formula	space group	case	functional	remark	surface energy γ [J/m²]
(100) Cs2ZrCl4Br2 surface	C2/m, monoclinic	12.8 Å film	DFT-LDA	doubtful: it includes the strain energy of another functional's geometry	0.15
YHOSe	P21/m	(100) surface, 20.6 Å film	HSE	-	0.48
(100) Li2HgHF6 surface	C2/m, monoclinic	5.6 Å film	HSE03+SOC	doubtful: it includes the strain energy of another functional's geometry	0.15
(010) Cu2HgGeSSe3 surface	Cm, monoclinic	12.1 Å film	DFT-LDA	doubtful: it includes the strain energy of another functional's geometry	0.66